Simulation summary

amorphous phase of GeSe2, reaction Ge-Se + H2O → Ge-OH + H-Se of one molecule with one Ge-Se bond, one bond selected for low ETS, r = 2.34 Å, CN(attacked Ge) = 4 Se, CN(leaving Se) = 2 Ge, θ(Ge–Se–Ge) = 103° / transition-state theory on r2SCAN+rVV10 (remark: not checked against measurements; a learned potential made the glass; the highest of 2 saddles; rough, as the saddle's unstable mode wasn't resolved; no tunnelling or back reaction) / log₁₀ A (pre-exponential factor A in s⁻¹, with zero-point correction, 900 °C): 11.7
sphalerite-type ZnO with Li and Y occupying 4.17% and 4.17% of the cation sublattice, respectively, fully relaxed Zn44Li2Y2O48 supercell, one special quasi-random structure / PBEsol (remark: not checked against measurements) / lattice parameter a: 4.568 Å
amorphous mixed oxide of indium, gallium and zinc in the atomic proportions 2:3:1, In atom (bonded to 5 O; 3.10 Å from the defect) at an O vacancy holding two H (charge 0; as two H on metals; the missing O was bonded to 1 In and 2 Ga; nearest metals In at 1.9 Å, Ga at 2.0 Å, Ga at 2.5 Å, Ga at 3.2 Å and Ga at 3.6 Å) / r2SCAN (remark: not checked against measurements; a learned potential made the glass; includes a lasting rearrangement of the glass; with the core hole its sign may differ) / initial-state contribution to the In 1s binding energy shift from the average over In atoms in the defect-free film: -0.11 eV / initial-state In 1s core-level binding energy shift relative to the same atom in the defect-free structure: -0.06 eV
corundum (Al2O3), O_i–Hf_Al complex, charge +2, spin 1/2, about C1 symmetry, nucleus: O with 3 Al at 1.86 to 2.01 Å and 1 Hf at 1.99 Å, 2.37 Å from the atom with the most spin / r2SCAN on HSE06 geometries / CQ(¹⁷O): 2.34 MHz / net spin within the atom's Voronoi cell: 0.031 electrons
Ba/Hf co-doped CaTiO3 perovskite (6 Ba replacing Ca and 6 Hf replacing Ti per 8 f.u.), one SQS realization, zero-stress geometry, s.g. P1 / r2SCAN+rVV10 (remark: not checked against measurements) / average Ca bond length: 2.624 Å / shortest Ca–ligand distance: 2.458 Å / Ca-site ECoN: 7.8 / maximum deviation of calcium from its ideal crystallographic position: 0.49 Å / average Ba bond length: 2.871 Å / shortest Ba–ligand distance: 2.678 Å
non-crystalline Ga-Zn oxide of metal composition Ga:Zn = 1:1, Ga atom (bonded to 4 O; 3.22 Å from the defect) at an O vacancy holding one H (charge +1; as H on metal; the missing O was bonded to 1 Ga and 2 Zn; nearest metals Zn at 1.6 Å, Zn at 1.9 Å, Ga at 2.8 Å, Ga at 3.2 Å and Ga at 3.4 Å) / r2SCAN (remark: such values missed their lab check; a learned potential made the glass; includes a lasting rearrangement of the glass) / ⁷¹Ga C_Q: 15.6 MHz / EFG tensor asymmetry: 0.72
the gas-phase protolysis WCl2I3 + HI → WClI4 + HCl / transition-state theory with Eckart tunneling on PW6B95-D3(BJ)//ωB97X-D3(BJ) (remark: the same calculation in ωB97M-V missed its lab check on rates; strong spin-orbit coupling is left out) / base-10 logarithm of the limiting high-pressure rate constant k∞ in cm³ molecule⁻¹ s⁻¹ at 100 °C: -16.4 / base-10 logarithm of the limiting high-pressure rate constant k∞ in cm³ molecule⁻¹ s⁻¹ at 200 °C: -15.9 / base-10 logarithm of the limiting high-pressure rate constant k∞ in cm³ molecule⁻¹ s⁻¹ at 300 °C: -15.6 / base-10 logarithm of the limiting high-pressure rate constant k∞ in cm³ molecule⁻¹ s⁻¹ at 400 °C: -15.3
threefold-coordinated Si atom with one dangling bond and three Si neighbours, near the interface between SiO2 and Si(001) (model no. 3), 0.8 Å into the Si from interface 2, total charge 0, reaction: Si• + HCl → Si-Cl + H / HISS + transition-state theory with a kT/h prefactor (remark: one path at one site in one model; the released atom ends up bonded, not free; may include a change elsewhere in the stack; not checked against measurements) / zero-point-corrected log10 of the reverse reaction rate in s⁻¹ at 125 °C: -1.2 / zero-point-corrected log10 of the reverse reaction rate in s⁻¹ at 400 °C: 4.8